DFT results

CHGNet 0.3.0 (machine-learned potential) run on Ir3Cd7 (space group Im-3m), -1.5% biaxial strain in the (111) plane finished: energy relative to the unstrained cell = 1.943 meV/atom, mean in-plane stress, positive in tension = -1.082 GPa
TASK run on CaPdO₃ (space group P6₃mc) finished: hole mass (harmonic mean over directions) = 2.074 m_e
PBEsol run on Ga3AlPSb3 (space group R3m), -0.5% biaxial strain in the (0001) plane finished: density of states within about 0.2 eV of the Fermi level = 0.044 states/eV per atom, energy relative to the unstrained cell = 0.579 meV/atom, mean in-plane stress, positive in tension = -0.624 GPa
MACE-MPA-0 (machine-learned potential) run on Sc₃GaN₄ (space group P6̄m2) (remark: without LO-TO splitting) finished: highest zone-center phonon = 562 cm⁻¹
PET-OMat-S (machine-learned potential) run on In₄AsSb₃ (space group I222) finished: lowest optical phonon at the zone centre (negative if imaginary) = 19.27 cm⁻¹
HSE06 run on AgScTe₂ (space group I4̄2d) finished: formation energy = -0.84 eV per atom
SevenNet-l3i5 (machine-learned potential) run on ScTiNi (space group Pnma) (remark: doubtful: it relaxed to a cell whose proportions differ from the given one's by over 8%) finished: shear modulus (Hill average) = 26.15 GPa, Young's modulus (Hill average) = 72.52 GPa, Poisson's ratio (Hill average) = 0.387, longitudinal speed of sound in a polycrystal = 5.378 km/s, transverse speed of sound in a polycrystal = 2.313 km/s, elastic Debye temperature = 301.7 K
PBEsol run on Nb₃SbC (space group Cmcm) finished: formation energy = -0.47 eV per atom